1. N2O* on Ru(0001) at an EtCp precoverage of 1.9 nm⁻², in-plane cell area 1.59 nm²: rev-vdW-DF2 minimum bond length from adsorbed-species nitrogen to surface ruthenium 1.99 Å, minimum bond length from adsorbed-species oxygen to surface ruthenium 2.11 Å, intra-adsorbate N–N bond length 1.37 Å, intra-adsorbate N–O bond length 1.40 Å